Calculated properties

crystal	method	remark	σ over samples of E(+2/0), each charge state at its most stable site [eV]
oxygen vacancy point defect in non-crystalline InGaZnO4	HSE	a learned potential made the glass; not checked against measurements; the RPA puts such levels lower in energy	0.06